At the a learned potential, Reuss's bound at 300 K, on a structure that the potential relaxed and DFT didn't level, Co3Be2B (Cmmm, no. 65) shows a MLIP-predicted bulk modulus (Reuss average) at 300 K of 214.0 GPa.

According to a learned potential, Reuss's bound at 300 K, on a structure that the potential relaxed and DFT didn't, Hf4TaN4 (I4/m, no. 87) has a MLIP-predicted bulk modulus (Reuss average) at 300 K of 258.2 GPa.

At the a learned potential, Reuss's bound at 300 K, on a structure that the potential relaxed and DFT didn't level, Ag4HgGe2S7 (Cc, no. 9) shows a MLIP-predicted bulk modulus (Reuss average) at 300 K of 51.3 GPa.

At the a learned potential, Reuss's bound at 300 K, on a structure that the potential relaxed and DFT didn't level, diniobium carbide (P-3m1, no. 164) shows a MLIP-predicted bulk modulus (Reuss average) at 300 K of 232.7 GPa.

At the a learned potential, Reuss's bound at 300 K, on a structure that the potential relaxed and DFT didn't level, LaAl2Si2 (P-3m1, no. 164) shows a MLIP-predicted bulk modulus (Reuss average) at 300 K of 78.4 GPa.

According to a learned potential, Reuss's bound at 300 K, on a structure that the potential relaxed and DFT didn't, Pt5HgP (P4/mmm, no. 123) has a MLIP-predicted bulk modulus (Reuss average) at 300 K of 222.4 GPa.